Simulation summary

compound	space group	case	functional	remark	result
NbMoS2Se2	No. 156	+1.6% (0001) biaxial strain, out-of-plane dimension fixed	PBE+D3(BJ)	-	DOS near E_F (about ±0.2 eV) 0.484 states/eV per atom; strain energy 6.374 meV/atom; mean in-plane stress (negative in compression) 3.493 GPa
Mg2Bi	No. 191	-	DFT-LDA	doubtful	DOS near E_F (about ±0.2 eV) 0.551 states/eV per atom
NbMo2CN2	No. 187	+1% (11-20) biaxial strain, out-of-plane dimension fixed	DFT-LDA	-	DOS near E_F (about ±0.2 eV) 0.298 states/eV per atom
PdAl2Sn2	No. 164	-	DFT (PBEsol)	-	DOS near E_F (about ±0.2 eV) 0.418 states/eV per atom